[HSEsol] L12 TiRh3, copper incorporated on the rhodium sublattice, 16.7% Cu doping: density of states N(E) averaged over approximately EF ± 0.4 eV = 0.545 states/eV per atom
[HSE06] NiAs-type scandium monotelluride (No. 194), magnesium incorporated on the scandium sublattice, 5.56% Mg doping: density of states N(E) averaged over approximately EF ± 0.4 eV = 0.499 states/eV per atom
[rev-vdW-DF2] Ta2PdSe6 (No. 12), phosphorus incorporated on the selenium sublattice (site 2 of 3), 1 of 18 replaced: density of states N(E) averaged over approximately EF ± 0.4 eV = 0.262 states/eV per atom
[HISS] Mg3Y3Ir2Al (P31m): density of states N(E) averaged over approximately EF ± 0.4 eV = 0.473 states/eV per atom